Computed values

Within r2SCAN+U, Cu₃Ge₂Ta₂O₁₂ (space group Pn3̄) is found to have a density of 7.48 g/cc and an energy above the convex hull of competing phases of 21 meV atom⁻¹.
Within B3LYP, antifluorite Rh₂As is found to have a density of 9.80 g/cc and an energy above the convex hull of competing phases of -145 meV atom⁻¹.
CoZn₂ (space group P3̄m1) was studied in r²SCAN, where its density equals 8.23 g/cc, its energy above the convex hull of competing phases equals 116 meV atom⁻¹, its cohesive energy (E_coh) equals 2.51 eV/atom and its total DOS at the Fermi energy equals 0.52 per eV per atom.
Within r²SCAN, KW₅ReAsTe₇ (space group Pm) is found to have a density of 7.95 g/cc, an energy above the convex hull of competing phases of 122 meV atom⁻¹, a cohesive energy (E_coh) of 4.61 eV/atom and a total DOS at the Fermi energy of 0.34 per eV per atom.
Within r2SCAN+rVV10, Y4C7 (space group P21/c) is found to have a density of 4.62 g/cc, an energy above the convex hull of competing phases of -31 meV atom⁻¹ and a cohesive energy (E_coh) of 6.95 eV/atom.
Ta₃C₂S₂ (space group P3m1) was studied in r²SCAN, where its density equals 10.12 g/cc, its cohesive energy (E_coh) equals 7.33 eV/atom and its total DOS at the Fermi energy equals 0.523 per eV per atom.
Within r2SCAN+rVV10, La3AsSe3 (space group R3c) is found to have a density of 6.47 g/cc, an energy above the convex hull of competing phases of -25 meV atom⁻¹ and a cohesive energy (E_coh) of 5.64 eV/atom.
Within r²SCAN, Ta₃C₂ (space group R3m) is found to have a density of 14.73 g/cc, an energy above the convex hull of competing phases of 112 meV atom⁻¹, a cohesive energy (E_coh) of 8.42 eV/atom and a total DOS at the Fermi energy of 0.40 per eV per atom.
Within r²SCAN, ZnSiN₂ (space group P4̄m2) is found to have a density of 4.95 g/cc, an energy above the convex hull of competing phases of 102 meV atom⁻¹ and a cohesive energy (E_coh) of 4.79 eV/atom.
TaPt₇ (space group P6̄m2) was studied in r²SCAN, where its density equals 20.71 g/cc, its energy above the convex hull of competing phases equals 131 meV atom⁻¹, its cohesive energy (E_coh) equals 6.31 eV/atom and its total DOS at the Fermi energy equals 0.98 per eV per atom.
HfZr5N4 (space group C2/m) was studied in r²SCAN, where its density equals 7.93 g/cc, its energy above the convex hull of competing phases equals 52 meV atom⁻¹, its cohesive energy (E_coh) equals 6.97 eV/atom and its total DOS at the Fermi energy equals 0.49 per eV per atom.
Within r²SCAN, GaTaO₄ (space group Pbcn) is found to have a density of 8.26 g/cc, an energy above the convex hull of competing phases of 18 meV atom⁻¹ and a cohesive energy (E_coh) of 6.36 eV/atom.
hexagonal MoSi₂ was studied in r2SCAN+rVV10, where its density equals 6.36 g/cc, its energy above the convex hull of competing phases equals 31 meV atom⁻¹ and its cohesive energy (E_coh) equals 5.68 eV/atom. Experiment gives MoSi2 (P6222) a density of 6.32 g/cm³ (β, CrSi2 type).
Cs2ZnTe2 (space group C2/m) was studied in r2SCAN+rVV10, where its density equals 4.38 g/cc, its energy above the convex hull of competing phases equals 72 meV atom⁻¹ and its cohesive energy (E_coh) equals 2.66 eV/atom.
Ni5Zn4Ge2 (space group Immm) was studied in r²SCAN, where its density equals 8.46 g/cc, its energy above the convex hull of competing phases equals 31 meV atom⁻¹, its cohesive energy (E_coh) equals 3.57 eV/atom and its total DOS at the Fermi energy equals 0.45 per eV per atom.
Within r²SCAN, delafossite CuInO₂ is found to have a density of 6.39 g/cc, an energy above the convex hull of competing phases of 21 meV atom⁻¹ and a cohesive energy (E_coh) of 4.32 eV/atom.
Within r²SCAN, BiGaO₃ (space group R3̄c) is found to have a density of 9.36 g/cc, an energy above the convex hull of competing phases of 105 meV atom⁻¹ and a cohesive energy (E_coh) of 4.33 eV/atom.
Zn₃In₃GaAs₄Te₃ (space group R3) was studied in r2SCAN+rVV10, where its density equals 5.64 g/cc, its energy above the convex hull of competing phases equals 38 meV atom⁻¹ and its cohesive energy (E_coh) equals 2.96 eV/atom.
Fe3Co2B2 (space group Cmmm) was studied in r²SCAN, where its density equals 7.60 g/cc, its energy above the convex hull of competing phases equals 57 meV atom⁻¹, its cohesive energy (E_coh) equals 5.31 eV/atom and its total DOS at the Fermi energy equals 0.51 per eV per atom.
Hf₆Ti₂N₉ (space group Immm) was studied in r²SCAN, where its density equals 10.80 g/cc, its energy above the convex hull of competing phases equals 17 meV atom⁻¹, its cohesive energy (E_coh) equals 7.23 eV/atom and its total DOS at the Fermi energy equals 0.24 per eV per atom.
TlAgMgCdSe4 (space group I-4) (no spin) was studied in r²SCAN, where its density equals 5.60 g/cc and its cohesive energy (E_coh) equals 2.90 eV/atom.
Within r2SCAN+D4, Pt₅Bi₂Sb₄ (space group P3̄m1) is found to have a density of 12.70 g/cc, an energy above the convex hull of competing phases of 16 meV atom⁻¹ and a total DOS at the Fermi energy of 0.43 per eV per atom.
W₃Te₂Se₄ (space group Cmcm) was studied in r2SCAN+rVV10, where its density equals 9.21 g/cc, its energy above the convex hull of competing phases equals 21 meV atom⁻¹ and its cohesive energy (E_coh) equals 4.98 eV/atom.
Within r2SCAN+rVV10, Zn₂Ti₃Se₂S₆ (space group P4₃2₁2) is found to have a density of 3.90 g/cc and a cohesive energy (E_coh) of 4.43 eV/atom.